compound & symmetry & theory & result \\
\hline
γ0-lithium magnesium orthosilicate & - & r2SCAN & rms displacement along one axis at 298 K (Li) 0.105 Å; rms displacement along one axis at 298 K (Mg) 0.080 Å; rms displacement along one axis at 298 K (Si) 0.066 Å; rms displacement along one axis at 298 K (O) 0.083 Å \\
CCl2Eu2N2 & C2/m & r2SCAN & rms displacement along one axis at 298 K (Eu) 0.105 Å; rms displacement along one axis at 298 K (C) 0.100 Å; rms displacement along one axis at 298 K (N) 0.111 Å; rms displacement along one axis at 298 K (Cl) 0.120 Å \\